compound  symmetry  theory  remark  result
Cr7 Ge1  Pm3̄, no. 200  r2SCAN  -  DOS within ~0.2 eV of EF 0.755 states/eV per atom
Nb2MnAu9  P4/mmm  PBEsol  doubtful  DOS within ~0.4 eV of EF 1.138 states/eV per atom
Ba2 Ni1 Pd1 Sb2  P6̄m2, no. 187  r2SCAN  -  volume 29 A^3/atom
Nb2 Re1 S6  Cm, no. 8  HSE06+D3(BJ)  -  formation energy from the elements -1.2 eV atom⁻¹